Crystal  System  Method  Remark  Result
rutile GeO₂  point defect Al_Ge, spin magnetic moments of 1 and 0 μB in charge states 0 and -1, respectively  HSE06 + one-dimensional multiphonon theory  from an extrapolated curve; near or past the s-wave limit, so it only shows fast capture; such values missed their lab check badly, and real capture can be far faster  direct multiphonon-emission cross section for valence-band hole capture at 300 K, q = -1 6.5e-14 cm²; direct multiphonon-emission cross section for valence-band hole capture at 150 K, q = -1 4.4e-14 cm²; direct multiphonon-emission cross section for valence-band hole capture at 450 K, q = -1 9.4e-14 cm²; nonradiative hole capture coefficient at 300 K, direct multiphonon emission, for a centre initially in charge state -1 6.7e-07 cm³/s; Ea(σp) near 300 K, q = -1 before capture 0.02 eV
cluster of 3 magnesium atoms on hydroxylated monoclinic HfO₂(1̄11) with terminal and bridging OH densities of 2.3 and 2.3 per nm²  most favorable adsorption geometry found, cluster unreacted with the surface  r2SCAN+rVV10  this method missed its lab check  Eb = [n E_adatom/slab − E_cluster/slab − (n − 1) E_slab]/n 0.31 eV; excess energy per atom relative to the bulk metal 0.65 eV; cluster binding energy per atom with respect to atoms in vacuum (> 0 if bound) 1.17 eV
low quartz (SiO₂)  Ge_Si–Zr_Si center, charge -1, spin 1/2, about C1 symmetry, nucleus: O with 2 Si at 1.61 to 1.62 Å, 3.2 Å from the atom with the most spin  r2SCAN on HSE06 geometries  a lower, rearranged state exists; in a test radical the isotropic part was over 25% off the all-electron value  ¹⁷O A_iso -10.7 MHz; ¹⁷O anisotropic HFCC A_aniso (A∥ = A_iso + 2A_aniso) -1.25 MHz
elementary step Si₂Cl₆* → SiCl₂SiCl₃* + Cl* on the Si termination of C54-TiSi₂(111) at 8.8 nm⁻² Si precoverage  1.36 nm² surface supercell  harmonic transition-state theory on rev-vdW-DF2  this method missed its lab check on clean surfaces' barriers; DFT didn't follow the whole path  log10(k1/s⁻¹), forward step, T = 200 °C 7.4; log10(k1/s⁻¹), forward step, T = 300 °C 8.2; log10(k1/s⁻¹), forward step, T = 400 °C 8.8; log10 of the reverse rate coefficient in s⁻¹ per surface site at 300 °C, for unit coverages of the reacting species 2.3; common logarithm of the reaction probability per molecule striking the surface from the gas at 300 °C -4.5